Computed values

Task: estimate the PBE0-D3(BJ) result for gaseous TeF (remark: spin-orbit coupling is treated only roughly).
Answer: Te-F distance (centre to ligand) 1.904 Å, intrinsic atomic orbital charge on the central Te 0.54 e and Bader charge on the central Te 0.66 e